First-principles data

| Compound | Space group | System | Theory | Remark | Result |
|---|---|---|---|---|---|
| NbWSSe3 | P3m1 | As substitutional on Se (site 1 of 3), 1 out of 12 | optB88-vdW | - | density of states within about 0.4 eV of the Fermi level 0.434 states/eV per atom |
| orthorhombic SrCuO2 | - | - | r2SCAN meta-GGA | - | density of states within about 0.4 eV of the Fermi level 0.167 states/eV per atom |
| C14 ZrMn2 | P6_3/mmc | - | GGA-PBEsol | - | density of states within about 0.4 eV of the Fermi level 1.293 states/eV per atom; spin polarisation near the Fermi level 11.91 %; largest spin moment on one atom 0.825 μB |
| RuCo2NiSi8 | P4/mmm | Au substitutional on Co, 1 out of 4 | GGA-PBEsol | - | density of states within about 0.4 eV of the Fermi level 0.294 states/eV per atom |
| Li3Ag3Sn2 | Pmm2 | In substitutional on Sn (site 1 of 2), 1 out of 8 | GGA-PBE | - | density of states within about 0.4 eV of the Fermi level 0.284 states/eV per atom |
| A15 Nb3Ge | Pm-3n | neutral Nb vacancy, 32-atom cell | vdW-DF-cx | doubtful | density of states within about 0.4 eV of the Fermi level 0.951 states/eV per atom |
| In5Ga2Sb7 | R3m | - | PBE+D3(BJ) | doubtful | density of states within about 0.4 eV of the Fermi level 0.052 states/eV per atom |
| Ag2Cu3Se4 | P-43m | - | GGA-PBEsol | - | density of states within about 0.4 eV of the Fermi level 0.629 states/eV per atom |
| anti-NiAs-type niobium mononitride | - | neutral Nb vacancy, periodic cell with 36 atoms | GGA-PBE | - | density of states within about 0.4 eV of the Fermi level 0.263 states/eV per atom |
| hafnium indium carbide MAX phase | - | - | r2SCAN meta-GGA | - | density of states within about 0.4 eV of the Fermi level 0.253 states/eV per atom |
| TlAlPSb | P3m1 | - | PBEsol+D3(BJ) | - | density of states within about 0.4 eV of the Fermi level 0.211 states/eV per atom |
| GeSi4C | P3m1 | P substituting for Ge, 1 in 4 | GFN1-xTB (tight binding) | - | density of states within about 0.4 eV of the Fermi level 0.355 states/eV per atom |
| CoNiB2 | Amm2 | C substitutional on B (next to 2 B), dopant: C, 12.5% | GGA-PBE | doubtful: the average over energy may be far from the value at the Fermi level itself, and can even change the other way | density of states within about 0.4 eV of the Fermi level 0.476 states/eV per atom |
| hcp lithium metal | P6_3/mmc | - | r2SCAN meta-GGA | - | density of states within about 0.4 eV of the Fermi level 0.437 states/eV per atom |
| HfZr2TiN4 | R3m | neutral antisite Zr on the Ti sublattice, periodic cell with 32 atoms | GGA-PBEsol | - | density of states within about 0.4 eV of the Fermi level 0.326 states/eV per atom |
| ZrNb3C4 | R-3m | Hf substitutional on Zr, 1 out of 4 | GGA-PBEsol | - | density of states within about 0.4 eV of the Fermi level 0.332 states/eV per atom |
| WCrSi4 | C2/m | Co substitutional on Cr, 1 out of 6 | GGA-PBEsol | - | density of states within about 0.4 eV of the Fermi level 0.213 states/eV per atom |
| InBTeF4 | F-43m | - | GGA-PBE | - | density of states within about 0.4 eV of the Fermi level 0.169 states/eV per atom |
| La2Ni4Zn3Ge3 | P6/mmm | - | r2SCAN meta-GGA | - | density of states within about 0.4 eV of the Fermi level 0.512 states/eV per atom |
| CoNiAl2 | Fm-3m | Pd substitutional on Co, 1 out of 8 | r2SCAN meta-GGA | - | density of states within about 0.4 eV of the Fermi level 0.279 states/eV per atom; spin polarisation near the Fermi level 7.31 %; net spin moment of the cell 9.261 μB; largest spin moment on one atom 1.173 μB |
| TaNbCo4 | F-43m | Hf substitutional on Ta, 1 out of 4 | GGA-PBE | - | density of states within about 0.4 eV of the Fermi level 1.432 states/eV per atom; net spin moment of the cell 4.39 μB; largest spin moment on one atom 0.302 μB |
| TaCo2Al | P4/mmm | Cu substituting for Co, 25% Cu | GGA-PBEsol | - | density of states within about 0.4 eV of the Fermi level 0.730 states/eV per atom; spin polarisation near the Fermi level -0.67 %; net spin moment of the cell 0.172 μB; largest spin moment on one atom 0.123 μB |
| TaMoN2 | P3 | - | r2SCAN meta-GGA | - | density of states within about 0.4 eV of the Fermi level 0.498 states/eV per atom |
| Hf3ZrN4 | Pm-3m | C substitutional on N (next to 6 Hf), dopant: C, 6.25% | optB88-vdW | - | density of states within about 0.4 eV of the Fermi level 0.297 states/eV per atom |
| TiTa3Mo4 | Cmm2 | Hf substituting for Mo (site 4 of 4), 25% Hf | GGA-PBEsol | - | density of states within about 0.4 eV of the Fermi level 1.055 states/eV per atom |
| AuAg3Cu8Sn4 | Cm | Pt substitutional on Ag (next to 1 Ag, 7 Cu and 4 Sn), 1 out of 6 | GGA-PBE | - | density of states within about 0.4 eV of the Fermi level 0.305 states/eV per atom |
| orthorhombic PtSi | Pnma | Al substituting for Si, 25% Al | revPBE | - | density of states within about 0.4 eV of the Fermi level 0.224 states/eV per atom |
| Au2TlGa3 | Fmm2 | - | PBE+D3(BJ) | - | density of states within about 0.4 eV of the Fermi level 0.374 states/eV per atom |
| Nb2W3 | I4/mmm | neutral W vacancy (next to 4 Nb and 4 W), periodic cell with 25 atoms | LAK | - | density of states within about 0.4 eV of the Fermi level 0.634 states/eV per atom |
| Li2Mg | Cmcm | Sn substitutional on Mg, 1 out of 12 | GGA-PBEsol | - | density of states within about 0.4 eV of the Fermi level 0.446 states/eV per atom |
| Ru7Ir3 | P3m1 | Mn substitutional on Ru (site 6 of 7), dopant: Mn, 4.76% | GGA-PBEsol | - | density of states within about 0.4 eV of the Fermi level 0.850 states/eV per atom |
| Ag9Ga2Sn | P-3 | neutral O interstitial, periodic cell with 36 atoms | r2SCAN meta-GGA | - | density of states within about 0.4 eV of the Fermi level 0.289 states/eV per atom |